DFT results

gas-phase dissociation ZrCl4(OMe2) → ZrCl4 + Me2O by r2SCAN-D4//ωB97X-D3(BJ) (remark: not checked against measurements) => 0 K bond dissociation energy 0.69 eV
gas-phase dissociation SH(NEtMe) → S(NEtMe) + H by r2SCAN-D4//ωB97X-D3(BJ) (remark: not checked against measurements) => 0 K bond dissociation energy 2.77 eV
removal of one bromine atom from an isolated WClBr2 molecule to leave WClBr by B2GP-PLYP-D3(BJ)//ωB97X-D3(BJ) (remark: not checked against measurements; a ground state's spin is unsure) => 0 K bond dissociation energy 3.92 eV
removal of one oxygen atom from an isolated NiOBr molecule to leave NiBr by B2GP-PLYP-D3(BJ)//ωB97X-D3(BJ) (remark: not checked against measurements; the double hybrid and the other functionals disagree) => 0 K bond dissociation energy 2.50 eV